| compound | space group | system | method | remark | ΔE_sub [eV] |
|---|---|---|---|---|---|
| L12 Pt₃Sn | Pm-3m, cubic | tungsten dopant on a tin site, 1 in 8 | mBEEF | doubtful: it includes the strain energy of another functional's geometry | 1.09 |
| CrMnPd₆ | P4/mmm, tetragonal | zinc dopant on a manganese site, 1 in 4 | GGA-PBEsol | - | -0.66 |
| Al₅As₃BN₃ | P3m1, trigonal | silicon dopant on an arsenic site (site 3 of 3), 1 in 12 | r²SCAN+SOC | - | 1.21 |
| Ag2ZnIn | I4/mmm | Au substituting for Ag, 1 in 16 | r²SCAN+D4+SOC | doubtful: it includes the strain energy of another functional's geometry | -0.33 |
| Ag₂GeS₃ | Cm, monoclinic | lead dopant on a silver site, 1 in 12 | GGA-PBEsol | - | 0.26 |
| BiCa₈Sb₅ | I-4, tetragonal | tin dopant on an antimony site (site 1 of 2), 1 in 10 | SCAN | doubtful: it includes the strain energy of another functional's geometry | 1.17 |
| face-centered tetragonal indium metal | - | niobium substitutional, 1 in 32 | r²SCAN+D3(BJ)-ATM | doubtful | 1.02 |
| benitoite-type BaO₉Si₄ | - | bismuth dopant on a silicon site (6-fold site), 1 in 8 | r2SCAN meta-GGA | doubtful: two programs disagree under PBEsol | 6.77 |